formula	case	functional	remark	result
threefold-coordinated N with a dangling bond (bonded to three Ga) near the HfO₂/GaN(0001) interface	N-face GaN(000-1)/HfO₂, interface no. 2, 1.2 Å on the GaN side	HSE	one site in one model; this method failed its lab check on Si and SiC	transition level above valence band of GaN (0/-1) 0.71 eV; transition level below conduction band of GaN (0/-1) 2.50 eV; transition level above valence band of amorphous HfO2 (0/-1) 1.39 eV; transition level below conduction band of amorphous HfO2 (0/-1) 4.17 eV
vacant O site near the interface of SiO₂ on both polar faces of GaN	0.7 Å deep in a-SiO₂ on Ga-face GaN (0001), interface 1, 2 Ga + 1 Si neighbours	TASK	one site in one model; a metastable level in HSE06; the same calculation in HSE06 missed its lab check	transition level above valence band of GaN (+2/+1) 1.56 eV; transition level above valence band of GaN (+1/0) 1.03 eV
H interstitial defect near the Al₂O₃–GaN(0001) interface	defect 2.5 Å deep in GaN from interface 1, gallium face (0001) in contact with Al₂O₃, attached to 1 N when its charge is +1 and 2 Ga when it is -1	HISS	one site in one model; its depth differs with its charge; the same calculation in HSE06 missed its lab check	transition level above valence band of GaN (+1/-1) 3.56 eV
near-interface Ga dangling bond with three N back-bonds at Si₃N₄ on both polar faces of GaN	Ga-face GaN(0001)/Si₃N₄, interface no. 1, 0.6 Å on the GaN side	HSE	one site in one model; a metastable level; the defect moves or rebonds away from this site; this method failed its lab check on Si and SiC	transition level above valence band of GaN (0/-1) 2.22 eV; transition level below conduction band of GaN (0/-1) 0.99 eV; transition level above valence band of amorphous Si3N4 (0/-1) 1.69 eV; transition level below conduction band of amorphous Si3N4 (0/-1) 2.76 eV
near-interface interstitial H atom in the pseudomorphic Al₀.₂₅Ga₀.₇₅N-on-GaN(0001) stack	2.5 Å into the Al0.25Ga0.75N from interface 1, the Ga face, (0001), of GaN against Al0.25Ga0.75N, bonded to 1 Ga + 1 N at charge +1, bonded to 1 Al + 2 Ga at charge -1	TASK	one site in one model; its depth differs with its charge; the same calculation in HSE06 missed its lab check	transition level above valence band of GaN (+1/-1) 2.37 eV
threefold-coordinated N with a dangling bond (bonded to three Ga) near the Al₂SiO₅/GaN(0001) interface	N-face GaN(000-1)/Al₂SiO₅, interface no. 2, 1.3 Å on the GaN side	TASK	one site in one model; the same calculation in HSE06 failed its lab check on Si and SiC	transition level above valence band of GaN (0/-1) 0.78 eV